vdW-DF-C09 gives ordered Mg0.4Hg0.2Zn0.4Te (R3m) (R3m ordering, 12% unlike pairs) (remark: doubtful: it includes the strain energy of another functional's geometry) an energy relative to the R3m ordering with 0% unlike pairs of -0.286 meV/atom.